DFT results

- α-cristobalite SiO2(101) with 4.9 single silanols per nm², band of the bend of OH bonded to Hf and Si (one mode per cell) at the reacting site before the step O-Hf(OMe)3* + H2O → O-Hf(OH)(OMe)2* + MeOH (earlier: Hf(OMe)4 monomer binds at O-H and loses OMe as MeOH), 1.6 nm² cell: rev-vdW-DF2 (remark: not checked against measurements) integrated IR absorption intensity per cell, polarised along the surface normal 46 km/mol